Computed values

formula & symmetry & case & functional & remark & result & experiment \\
\hline
LaIn₃Al₈Sb₁₂ & P1, no. 1 & - & HSEsol & - & theoretical SOC-corrected band gap 0.83 eV; ρ_calc 4.92 g/cm^3; E_hull (compound itself excluded from the hull) 85 meV/atom & - \\
Yb & Fm3̄m, no. 225 & - & DFT (r2SCAN) & - & ΔH_f 0.00 eV per atom & - \\
Ne₆₃Tl & Fm3̄m, no. 225 & - & DFT (r2SCAN) & - & ΔH_f 0.00 eV per atom & - \\
Pb2GeTe3 & P3m1 & (11-20) surface & DFT (r2SCAN) & on (11−20), next to Ge and Te & H₂ dissociation barrier starting from the gas-phase molecule at the r2SCAN level 1.174 eV; r²SCAN co-adsorption energy of adjacent H₂ fragments 0.91 eV; r2SCAN transition-state energy for H₂ dissociation 1.17 eV & - \\
weberite-type Ag₂ZnAlF₇ & - & - & hybrid DFT (HSE06) & - & theoretical band gap 3.84 eV & - \\
MgRu₂O₆ & P3̄1m, no. 162 & - & DFT (r2SCAN) & - & shear modulus G 65 GPa; Young's modulus 166 GPa & - \\
Zn4Ta2O9 & P-3c1 & - & the study of doping limits (r²SCAN, against HSE06's band edges) & - & n-type doping limit below the CBM 0.96 eV; p-type Fermi-level pinning energy above the valence-band maximum 1.66 eV & - \\
(213̄1)-oriented Zr₂IrAl₃ surface & R3̄m, no. 166 & - & DFT (r2SCAN) & - & electron work function 3.80 eV & - \\
MgRhSn₄ & I4/mcm, no. 140 & - & DFT (r2SCAN) & - & ρ_calc 7.46 g/cm^3; E_hull (compound itself excluded from the hull) 59 meV/atom; E_coh 3.58 eV per atom; DOS at the Fermi level 0.45 per eV per atom & - \\
TiRh₂ & Pnma, no. 62 & - & DFT (r2SCAN) & - & shear modulus G 82 GPa; Young's modulus 219 GPa & - \\
Ca₃Bi₂O & Cmcm, no. 63 & - & r²SCAN+rVV10 & - & elongation ratio of the Wulff shape 1.08; equilibrium crystal shape (ECS) flatness 1.133; percentage area of the main crystallographic form in the equilibrium habit 26 %; weighted surface energy γ̄ (Wulff shape) 0.72 J/m2; formation energy E_f of 5 nm NPs -1.543 eV per atom; particle sphericity from the Wulff construction 0.94 & - \\
MnFe₂Co₃ & P4/mmm, no. 123 & - & DFT (r2SCAN) & - & elongation ratio of the Wulff shape 1; equilibrium crystal shape (ECS) flatness 1.1; percentage area of the main crystallographic form in the equilibrium habit 22 %; weighted surface energy γ̄ (Wulff shape) 2.71 J/m2; formation energy E_f of 5 nm NPs 0.017 eV per atom; particle sphericity from the Wulff construction 0.96 & - \\
MgInCrS4 & Imma & neutral Cr vacancy, Cr-rich & DFT (r2SCAN) & - & E_form 5.82 eV & - \\
Sc₃Ag & Imma, no. 74 & - & DFT (r2SCAN) & - & ρ_calc 4.52 g/cm^3; E_hull (compound itself excluded from the hull) 16 meV/atom; DOS at the Fermi level 0.35 per eV per atom & - \\
GeSiS4 & I-4 & interstitial H & DFT (r2SCAN) & - & H binding energy (one added atom) -1.25 eV; V(host + one H atom) − V(host) 16.3 Å3; ΔM_tot of the cell on adding one H atom 1 μ_B & - \\
LaTe3 & Cmcm & - & r²SCAN+rVV10 & - & ρ_calc 6.70 g/cm^3; E_hull (compound itself excluded from the hull) -12 meV/atom; E_coh 4.19 eV per atom; DOS at the Fermi level 0.20 per eV per atom & density 6.88 g/cm³ (orthorhombic (pseudotetragonal)) \\